First-principles data

Task: estimate the DFT-PBEsol result for substitutional tungsten on the tantalum site (site 1 of 3) in Ta3MoS6 (space group No. 146) (16.7% W).
Answer: electronic DOS in a window of about ±0.4 eV centered on the Fermi energy 0.520 states/eV per atom